Calculated properties

formula	space group	method	result
Y4Ni3Ge8	Pmm2	r2SCAN	distance between the nearest nickel and germanium atoms 2.29 Å; closest Ge–Ge contact distance 2.49 Å; distance between the nearest yttrium and germanium atoms 3.00 Å
Cs₂InSbI₆	No. 148	r²SCAN+rVV10	V/N 45.9 Å³/atom
La₂PtZn₃Ga₄	No. 115	r2SCAN	calculated E_gap 0.00 eV
CuFeCr₂O₇	No. 1	r²SCAN+U	oxygen 2p occupation number per atom 4.9; mean energy of the filled oxygen 2p states measured from the valence band edge -4.05 eV